When PtTiNb₂S₈ in P3m1 ((0001) plane strained biaxially by +1.2%) is calculated with r²SCAN+D3(BJ), the strain normal to the (0001) plane is -0.843 %.
We ran r²SCAN on Mg2PbS3 in P-3m1 (+2% biaxial strain in the (0001) plane) and found that its strain normal to the (0001) plane is -1.342 %.
When V2GaC in P63/mmc (+1.5% biaxial strain in the (0001) plane) is calculated with r²SCAN, the strain normal to the (0001) plane is -1.161 %.
When InGaSeTe in P3m1 ((0001) plane strained biaxially by -1%) is calculated with r²SCAN+D3(BJ), the strain normal to the (0001) plane is 0.571 %.
When GeS₂ in P3₁21 ((0001) plane strained biaxially by -1.5%) is calculated with HSE06, the strain normal to the (0001) plane is 0.424 %.
We ran r²SCAN on Sc₂SbBi in P6₃/mmc ((0001) plane strained biaxially by +0.5%) and found that its strain normal to the (0001) plane is -0.419 %.
We ran PBEsol on delafossite YCuO₂ in R3̄m ((0001) plane strained biaxially by +0.8%) and found that its strain normal to the (0001) plane is -0.524 %.
We ran r²SCAN+rVV10 on Zr₂S₃Te in P3m1 ((0001) plane strained biaxially by +1%) and found that its strain normal to the (0001) plane is -0.542 %.